Simulation summary

According to DFT (r2SCAN), CrLi6H8 (Fm-3m, No. 225) has a tensile strain at maximum stress of 32 % and a σ_ideal for tension along a cube edge of 5.46 GPa.